Simulation summary

Crystal, Space group, System, Functional, Remark, Result
cubic ScAl, #221, "point defect Li_Al, rich limits from the elemental reference phases or the onset of spontaneous vacancy formation, neglecting secondary compound phases", PBEsol on r²SCAN geometries, not checked against measurements, heat of solution of bulk lithium at the Sc-rich limit -0.37 eV; heat of solution of bulk lithium at the Al-rich limit 0.57 eV
reaction CCHCHCHCC* → CCHCHCHC* + C* on RuAl(110), -, -, non-spin-polarized r²SCAN+rVV10//rev-vdW-DF2, the same calculation in rev-vdW-DF2 missed its lab check; these minima needn't be the lowest, forward barrier height from the neighboring reactant-side minimum to the saddle point 0.408 eV; barrier of the reverse reaction from the nearest minimum on the product side of the transition state 1.096 eV
bare Mo(110), -, "C atom (in C4H12N2Ti; bonded to 3 H and N; C-N 1.44 Å) of the adsorbed product of the step Ti(NMe2)3* → Ti(NMe2)2* + NMe2* (earlier: Ti(NMe2)4 dissociates at its bond to NMe2), coverage 0.89 per nm²", RPBE ΔSCF on r²SCAN+rVV10 geometries, not checked against measurements; the product may have lower forms; the hole is probably overscreened in this small cell, "core-level C 1s binding-energy shift (relative to C bonded to 3 H and N in gaseous Ti(NMe2)4, a mean over 8 such atoms, after adding the adsorbate-free surface's work function) -0.70 eV"
"Cl-Si(100) surface (2×1, 1 Cl on each dimer atom)", -, "etch step (*O)2(*SiCl)SiCl + Cl2(g) → (*O)2SiCl2 + *SiCl2 (Cl2 breaking the Si-Si dimer bond; O inserted in two of its back bonds), supercell cross-section 1.18 nm²", HSE06-D3(BJ)//r²SCAN+rVV10 with a CCSD(T) cluster correction, r2SCAN+rVV10 missed its lab check on barriers; a lower path may exist, "activation barrier relative to the adsorbed reactants 1.21 eV; E(TS) − E(separated reactants) 1.05 eV; Ea,rev 3.97 eV; overall activation energy (maximum energy increase from any state to any subsequent state) 1.21 eV"